Bi2AsSe2 in #12 / r2SCAN+D3(BJ) / enthalpy of formation -0.28 eV/atom
YNiMn in #51 / WC (remark: doubtful: it includes the strain energy of another functional's geometry) / enthalpy of formation -0.08 eV/atom
ScInPbCl6 in #149 / SevenNet-l3i5 (machine-learned potential) / enthalpy of formation -1.57 eV/atom
HfTiN in #129 / HSE06 / enthalpy of formation -1.27 eV/atom
PtPdIr6Si4 in Pm / BEEF-vdW (remark: doubtful: it includes the strain energy of another functional's geometry) / enthalpy of formation -0.48 eV/atom
BaIrAlO6 in #163 / LDA (remark: doubtful: it includes the strain energy of another functional's geometry) / enthalpy of formation -2.18 eV/atom
AuSbS in #12 / PBEsol / enthalpy of formation -0.10 eV/atom
Nb2Sn3Te10 in #164 / HSE06 (remark: doubtful: it includes the strain energy of another functional's geometry) / enthalpy of formation -0.21 eV/atom
MgCeCu2 in #194 / PBEsol / enthalpy of formation -0.06 eV/atom
Ca3MgC4N8 in #166 / HSE06 / enthalpy of formation -0.83 eV/atom
TiNi in #129 / LDA / enthalpy of formation -0.34 eV/atom; vs experiment: TiNi (phase not stated): formation enthalpy = -66.53 kJ/mol (298 K)
Fe7Pt2Ni5 in #123 / AM05 (remark: doubtful: it includes the strain energy of another functional's geometry) / enthalpy of formation -0.06 eV/atom
Cd2Al2Se3Te2 in P-3m1 / r2SCAN+D3(BJ) / enthalpy of formation -0.68 eV/atom
Ni4AgCuAl2 in #166 / PET-OMat-S (machine-learned potential) / enthalpy of formation -0.28 eV/atom
Al5Sn3 in #123 / PET-OMAD-S (machine-learned potential) / enthalpy of formation 0.13 eV/atom
Sb3AsP12 in #160 / rev-vdW-DF2 / enthalpy of formation 0.15 eV/atom
KLi2LaI6 in #146 / r2SCAN / enthalpy of formation -1.72 eV/atom
Zn2In2N2SO in #6 / SevenNet-l3i5 (machine-learned potential) / enthalpy of formation -0.44 eV/atom
ordered Sr2InAg3Sn1.5Ge2.5 in #42 / PET-MAD-S 1.6 (machine-learned potential) / enthalpy of formation -0.35 eV/atom
Hg2Cd4S3Se3 in #156 / r2SCAN / enthalpy of formation -0.57 eV/atom
RhNi in #141 / optPBE-vdW / enthalpy of formation 0.01 eV/atom
TiNi2 in #71 / SevenNet-l3i5 (machine-learned potential) (remark: doubtful: it relaxed to a cell whose proportions differ from the given one's by over 8%) / enthalpy of formation -0.46 eV/atom
Mn4NbPtC2 in #71 / r2SCAN (remark: doubtful: it includes the strain energy of another functional's geometry) / enthalpy of formation -0.04 eV/atom
ordered SnS0.5Se0.5 in #123 / PBEsol / enthalpy of formation -0.44 eV/atom